First-principles data

LaYTaNbO$_8$ (space group C2, no. 5)
functional: PBEsol
mean interatomic distance between niobium and its 4 nearest neighbouring atoms: 1.898 Å
mean interatomic distance between tantalum and its 4 nearest neighbouring atoms: 1.911 Å

monoclinic YNbO$_4$
functional: PBE
mean interatomic distance between niobium and its 4 nearest neighbouring atoms: 1.892 Å

K4Ag2NbVS8 (space group F222)
functional: r2SCAN
mean interatomic distance between niobium and its 4 nearest neighbouring atoms: 2.292 Å

CdZnNb$_2$O$_7$ (space group C2, no. 5)
functional: PBE
mean interatomic distance between niobium and its 4 nearest neighbouring atoms: 1.885 Å